Formula  Symmetry  Case  Theory  Remark  Result
PtSnHfSe6  R3  2D slab, 2 layers  HSE06+D3(BJ)  -  CBM depth below vacuum 4.67 eV
Zr2HfBa3P6  C2/m  -  GGA-PBEsol  -  electronic DOS in a window of about ±0.4 eV centered on the Fermi energy 0.233 states/eV per atom; G_VRH 44.77 GPa; E_VRH 112.5 GPa; maximum phonon frequency at Γ (simulation cell) 313.3 cm-1; alloy formation enthalpy from the R-3m parent compounds BaZrP2 and BaHfP2 0.340 meV atom⁻¹; ν_H 0.257
Rb2Na4AsP  Pmm2  -  HLE16  doubtful  direction-averaged hole mass m_h (harmonic mean) 1.457 m_0
Zr2TiPdTe8  Pm  -  rVV10  -  formation enthalpy -0.61 eV per atom
AgMg5Ba6(0 1 0) surface  Cmmm  9.0 Å film  HISS  -  workfunction 2.62 eV
TiZrTe4  P2/m  Ga at the Ti position (Ga_Ti), 1 in 4  rVV10  -  substitution energy 2.08 eV
WNb3CN3(11-20) surface  P3m1  7.3 Å film  r2SCAN+D3(BJ)-ATM  -  surface energy 3.58 J/m2
InPt2Gd(10-10) surface  P6_3/mmc  3.9 Å film  MACE-MPA-0 (machine-learned potential)  -  surface energy 1.49 J/m2
L12 Al3Sc  -  -  DFT-LDA  -  electronic DOS in a window of about ±0.4 eV centered on the Fermi energy 0.312 states/eV per atom
Ga4As3Bi  C2  In at the Ga position (In_Ga) (next to 2 As and 2 Bi), 1 in 24  HSE  -  theoretical electronic gap between occupied and empty levels 0.091 eV
In2AlP3  Pm  -  DD-RSH-CAM  -  theoretical largest E_g near the Fermi energy 2.088 eV; theoretical electronic gap between occupied and empty levels 2.088 eV
Co4SrGe6  -  film, in (001) orientation,, about 8 Å thick (on the ordered crystal's own axes), with Pb for the outermost Ge  GGA-PBEsol  -  electronic DOS in a window of about ±0.2 eV centered on the Fermi energy 0.534 states/eV per atom
MnO2  Fd-3m  -  r²SCAN  not the ground state  total magnetic moment per atom 1.00 μB per atom
CoLuO3 perovskite(1 0 0) surface  -  10.8 Å film  HSE  -  E_vac − E_VBM 6.87 eV
Al4Ni2Co(0001) surface  R-3m  12.9 Å film  HISS  -  theoretical bandgap 0.00 eV
WAlO4  Cmmm  (010) surface, 6.6 Å film  GGA-PBEsol  -  surface energy 0.81 J/m2